Simulation summary

r²SCAN run on K2V3O8 (P4bm) finished: bulk modulus K = 42 GPa
r²SCAN run on K2GeAs2 (Ibam) finished: bulk modulus K = 22 GPa
r2SCAN+rVV10 run on Mg2Zn3SeS4 (I-4m2) finished: bulk modulus K = 70 GPa
r2SCAN+rVV10 run on BiPt2Te3 (P3m1) finished: bulk modulus K = 60 GPa
r2SCAN+rVV10 run on Zn2VN3 (Cmc21) finished: bulk modulus K = 175 GPa
r²SCAN run on PrMgSn (I4/mmm) finished: bulk modulus K = 56 GPa
r²SCAN run on Sc6SbSe4 (Cmcm) finished: bulk modulus K = 78 GPa
r²SCAN run on Nd2Co3Al9 (Cmcm) finished: bulk modulus K = 114 GPa
r²SCAN run on Ca3Co4Ge4 (I-43m) finished: bulk modulus K = 83 GPa
r²SCAN run on TcRu2 (Cmcm) finished: bulk modulus K = 337 GPa
r²SCAN run on ThCo2Sn2 (P4/nmm) finished: bulk modulus K = 104 GPa
r²SCAN run on PuGe3 (Pm-3m) finished: bulk modulus K = 81 GPa
r²SCAN run on In6WO12 (R-3) finished: bulk modulus K = 174 GPa
r²SCAN run on Ti3InH (Pm-3m) finished: bulk modulus K = 114 GPa
r²SCAN run on AlB2 (aluminium diboride) (P6/mmm) finished: bulk modulus K = 194 GPa; vs experimental value: bulk modulus 170 GPa
r²SCAN run on Zr4InGe7 (I-4m2) finished: bulk modulus K = 115 GPa
r²SCAN run on CsCl-type CaPd finished: bulk modulus K = 61 GPa
r²SCAN run on Ho2RuZn3 (R-3m) finished: bulk modulus K = 106 GPa
r²SCAN run on CaCu6Ge2 (P4/mmm) finished: bulk modulus K = 105 GPa
r2SCAN+rVV10 run on CsLa2AgS4 (Cmcm) finished: bulk modulus K = 49 GPa
r²SCAN run on Ag5Au4Sn (P-1) finished: bulk modulus K = 114 GPa
r2SCAN+rVV10 run on SrBi2Te4 (R-3m) finished: bulk modulus K = 30 GPa
r2SCAN+rVV10 run on 2H-molybdenum(IV) selenide (P63/mmc) finished: bulk modulus K = 48 GPa; vs experimental value: bulk modulus 45.7 GPa
r²SCAN run on La2Pt3Ge (R-3m) finished: bulk modulus K = 137 GPa